r2SCAN meta-GGA gives Ca<sub>3</sub>Ge<sub>2</sub>Si<sub>2</sub> (#12) a resistivity times mean free path along worst axis of 75.3 ×10⁻¹⁶ Ω m². r2SCAN meta-GGA gives La<sub>2</sub>ZnAl<sub>7</sub> (#115) a resistivity times mean free path along worst axis of 17.2 ×10⁻¹⁶ Ω m². r2SCAN meta-GGA gives SrPd<sub>6</sub>Sb<sub>4</sub> (#187) a resistivity times mean free path along worst axis of 21.1 ×10⁻¹⁶ Ω m². r2SCAN meta-GGA gives V<sub>4</sub>NiGeC<sub>2</sub> (#187) a resistivity times mean free path along worst axis of 41.1 ×10⁻¹⁶ Ω m².